{"compound": "gas-phase reaction SiH2(NMe3) → SiH2 + NMe3", "method": "a collision-limit estimate on CCSD(T)//PBE0-D3(BJ)", "remark": "not checked against measurements", "log10 k∞ (s⁻¹), upper bound, 200 °C": 2.6, "log10 k∞ (s⁻¹), upper bound, 300 °C": 5.2, "log10 k∞ (s⁻¹), upper bound, 400 °C": 7.0}